| Compound | Case | Functional | Remark | Result |
|---|---|---|---|---|
| near-interfacial V_O defect with one N atom added, a-SiO$_{2}$ on a-InGaZnO$_{4}$ | d$_{int}$ = 0.8 Å (in a-InGaZnO$_{4}$, from interface #1) | hybrid DFT (HSE06) | one site in one model; a metastable level; the glass itself may hold the carrier; includes a wider rearrangement of the stack; this method missed its lab check | transition level above valence band of amorphous InGaZnO4 (+3/+2) 2.51 eV; transition level above valence band of amorphous InGaZnO4 (+2/+1) 2.01 eV |
| N on O's site near the interface of amorphous Al2O3 on amorphous InGaZnO4 | 6.5 Å into the amorphous InGaZnO4 from interface 1 | HISS | one site in one model; a metastable level in HSE06; the same calculation in HSE06 missed its lab check | transition level above valence band of amorphous InGaZnO4 (0/-1) 2.13 eV |